Calculated properties

Crystal & Symmetry & System & Method & Third-order anharmonic force in classically sampled thermal configurations as a percent of the harmonic force & Percentage share of four-phonon interactions in the scattering of heat-conducting phonons & Percentage of lattice thermal conductivity from wave-like tunnelling \\
\hline
MnP-type ZrTe & Pnma & at 600 K & r2SCAN & 23 & 8 & 4 \\
Ag$_{2}$BeSiSe$_{4}$ & I$\bar{4}$ & at a temperature of 300 K & r2SCAN & 21 & 28 & 19 \\